Computed values

According to transition-state theory on rev-vdW-DF2//r²SCAN+rVV10 (no better than guessing on published processes), the initial uptake of bis(cyclopentadienyl)dimethylhafnium with no inhibitor on bare Cu(111) versus methylated amorphous SiO2 (a model of SiOCH), with 2.8 Si-CH3 and 1.4 OH per nm² (precursor at 10 Pa) (remark: this method missed its lab check on sticking probabilities; first steps on ideal surfaces, not a film's selectivity; one patch of a glass that a learned potential made; the limits are for a further step that takes 1 s or no time; the slab may have a lower form; this approach missed its lab check on selectivity; uptake on Cu(111) may be too high) has a lower limit of log10 of the uptake rate on Cu(111) over that on SiOCH (150 °C) of -8.4, a lower limit of log10 of the uptake rate on Cu(111) over that on SiOCH (250 °C) of -6.8, a lower limit of log10 of the uptake rate on Cu(111) over that on SiOCH (350 °C) of -5.5, a upper limit of log10 of the uptake rate on Cu(111) over that on SiOCH (150 °C) of -2.7, a upper limit of log10 of the uptake rate on Cu(111) over that on SiOCH (250 °C) of -2.0 and a upper limit of log10 of the uptake rate on Cu(111) over that on SiOCH (350 °C) of -1.5.